Simulation summary

When tetragonal Nb5Ge3 is calculated with r2SCAN, the percent change of axes for 1 percent of volume (a) is 0.30 and the percent change of axes for 1 percent of volume (c) is 0.40. We ran r²SCAN+U on monoclinic VSnO2 (#12) and found that its percent change of axes for 1 percent of volume (a) is 0.42, its percent change of axes for 1 percent of volume (b) is 0.31 and its percent change of axes for 1 percent of volume (c) is 0.26. We ran r2SCAN on tetragonal V2HfCaO8 (#119) and found that its percent change of axes for 1 percent of volume (a) is 0.40 and its percent change of axes for 1 percent of volume (c) is 0.21. When monoclinic HfSi2O6 (#15) is calculated with r2SCAN, the percent change of axes for 1 percent of volume (a) is 0.37, the percent change of axes for 1 percent of volume (b) is 0.25 and the percent change of axes for 1 percent of volume (c) is 0.34. When monoclinic TaBiBa2O6 is calculated with r2SCAN, the percent change of axes for 1 percent of volume (a) is 0.34, the percent change of axes for 1 percent of volume (b) is 0.37 and the percent change of axes for 1 percent of volume (c) is 0.26. When TiAuAl (P63/mmc) is calculated with r2SCAN, the percent change of axes for 1 percent of volume (a) is 0.26 and the percent change of axes for 1 percent of volume (c) is 0.48. When tetragonal Cr3B2 (#127) is calculated with r2SCAN, the percent change of axes for 1 percent of volume (a) is 0.34 and the percent change of axes for 1 percent of volume (c) is 0.31. We ran r2SCAN on orthorhombic KCuCO3F (#26) and found that its percent change of axes for 1 percent of volume (a) is 0.21, its percent change of axes for 1 percent of volume (b) is 0.56 and its percent change of axes for 1 percent of volume (c) is 0.23. When ThIr3B2 (P6/mmm) is calculated with r2SCAN, the percent change of axes for 1 percent of volume (a) is 0.29 and the percent change of axes for 1 percent of volume (c) is 0.42. When pyrargyrite Ag3SbS3 (R3c) is calculated with r²SCAN+rVV10, the percent change of axes for 1 percent of volume (a) is 0.20 and the percent change of axes for 1 percent of volume (c) is 0.60. We ran r²SCAN+rVV10 on monoclinic VOF3 (#14) and found that its percent change of axes for 1 percent of volume (a) is 0.28, its percent change of axes for 1 percent of volume (b) is 0.13 and its percent change of axes for 1 percent of volume (c) is 0.61. When orthorhombic CuBa2O3 (#71) is calculated with r2SCAN, the percent change of axes for 1 percent of volume (a) is 0.39, the percent change of axes for 1 percent of volume (b) is 0.33 and the percent change of axes for 1 percent of volume (c) is 0.28. When orthorhombic Cd2MgS3 (#44) is calculated with r2SCAN, the percent change of axes for 1 percent of volume (a) is 0.32, the percent change of axes for 1 percent of volume (b) is 0.33 and the percent change of axes for 1 percent of volume (c) is 0.35. We ran r2SCAN on SrSc2S4 (Pnma) and found that its percent change of axes for 1 percent of volume (a) is 0.40, its percent change of axes for 1 percent of volume (b) is 0.32 and its percent change of axes for 1 percent of volume (c) is 0.29. When orthorhombic PdBa (#63) is calculated with r2SCAN, the percent change of axes for 1 percent of volume (a) is 0.30, the percent change of axes for 1 percent of volume (b) is 0.43 and the percent change of axes for 1 percent of volume (c) is 0.27. We ran r2SCAN on NiAs-type MnSb (#194) and found that its percent change of axes for 1 percent of volume (a) is 0.25 and its percent change of axes for 1 percent of volume (c) is 0.49.